crystal & symmetry & method & electron effective mass at 17° from [11−1] [m₀] & electron effective mass at 2° from [1−11] [m₀] & electron effective mass at 13° from [011] [m₀] \\
\hline
Na3Ti2VO6 & P-1 & r2SCAN+U & 15 & 22 & 43 \\